DFT results

Formula; Symmetry; Method; Remark; Heat of formation [eV atom⁻¹]
tetragonal CaLa2RuY; P4/mmm; hybrid DFT (HSE06); doubtful: it includes the strain energy of another functional's geometry; -0.2
tetragonal AuLaScSi2; I-4m2; PET-MAD-S 1.6 (machine-learned potential); -; -0.8
monoclinic AlGa2PTe3; Cm; SCAN; doubtful: it includes the strain energy of another functional's geometry; -0.4
orthorhombic ordered SrLaNa0.5Li0.5SSe2; Amm2; DFT (r2SCAN); -; -2.1
SrLaPt2Sb2; P-3m1; DFT (r2SCAN); -; -1.2
Cu5AgSi; P4/mmm; PET-OMat-S (machine-learned potential); -; 0.1
rhombohedral CdO3Pb; R-3; DFT (LDA); -; -1.3
rhombohedral F6NiTl; R-3; DFT (r2SCAN); -; -1.9
tetragonal Au2NiZn3; P4/mmm; optPBE-vdW; -; -0.2
MoCo4; I4/m; DFT (PBEsol); -; 0.0
orthorhombic C2NNbW2; Amm2; DFT (PBEsol); -; -0.5
hexagonal N2OSnV4; P-6m2; r²SCAN+rVV10; doubtful: it includes the strain energy of another functional's geometry; -1.2
tetragonal ordered AlW0.5Mo0.5; P4mm; PET-MAD-S 1.6 (machine-learned potential); -; -0.2
hexagonal Al3Cu2Sc; P6/mmm; RPA@r²SCAN; -; -0.3
tetragonal BaSr2Zn; I4/mmm; r²SCAN+SOC; -; -0.1
monoclinic Cu2O4SiZn; C2/m; SevenNet-l3i5 (machine-learned potential); -; -1.4
monoclinic CdCl4K2; C2/m; PBEsol+D3; doubtful: it includes the strain energy of another functional's geometry; -1.7
SnCd3Te4; I-42m; MS1; -; -0.3
NaLa2TaS4O2; P1; DFT (PBEsol); -; -2.1
Rh2CoAl4; R-3m; r²SCAN+rVV10; -; -0.8
orthorhombic CSiSn; Imm2; DFT (PBEsol); -; 0.6
orthorhombic C2Cr2NNb; Amm2; hybrid DFT (HSE06); -; 0.1
tetragonal Au5V; P4/mmm; DFT (PBEsol); "not the ground state; doubtful"; 0.0
GaB2As2Sb; I-4m2; DFT (LDA); -; 0.1
AgNbO3; P4mm; hybrid DFT (HSE06); -; -2.0
trigonal ordered Sc0.125In0.75Ga0.125N; P3m1; PET-OMAD-S (machine-learned potential); -; -0.3
rhombohedral GeO6Y2Zn; R-3; SevenNet-0 (machine-learned potential); -; -2.6
rhombohedral Cd2Hg2Te7Zn3; R3m; PET-OMat-S (machine-learned potential); -; -0.4
monoclinic ordered Mg0.75Cd0.25S0.25Se0.25Te0.5; Cm; hybrid DFT (HSE06); -; -1.1
Pb2HfTiO6; Imm2; MACE-MPA-0 (machine-learned potential); -; -2.5
rhombohedral Al3AsIn4P6; R3m; DFT (LDA); -; -0.4
monoclinic CuS2Y; P2/m; PET-OMAD-S (machine-learned potential); -; -1.4